Calculated properties

monoclinic Cr$_5$CsSe$_8$ [C2/m, monoclinic] by PBE => net spin moment 0.0 μB/atom
monoclinic Be$_6$Mn$_6$Hf [C2/m, monoclinic] by r2SCAN => net spin moment 0.0 μB/atom
monoclinic Co$_2$F$_7$ [P2$_1$, monoclinic] by r2SCAN => net spin moment 0.0 μB/atom
rhombohedral PtMnO$_3$ [R$\bar{3}$, rhombohedral] by r2SCAN+U => net spin moment 0.0 μB/atom
trigonal Zr$_3$Hf$_3$N [P31m, trigonal] by PBEsol => net spin moment 0.0 μB/atom
antipolar orthorhombic HfO$_2$ by r2SCAN => net spin moment 0.0 μB/atom
rhombohedral InAuMg [R$\bar{3}$m, rhombohedral] by r2SCAN => net spin moment 0.0 μB/atom
tetragonal NiCeAs$_2$ [P4/nmm, tetragonal] by r2SCAN => net spin moment 0.0 μB/atom